First-principles data

Calculations on Mo substituting for Ru at the Σ5 (310)[001] symmetric tilt grain boundary in CsCl-type RuAl (1.18 solute atoms per nm²) with RPBE (remark: not checked against measurements) yield an energy of segregation from the same kind of site in bulk RuAl to the most stable site (negative if bound) of -1.13 eV.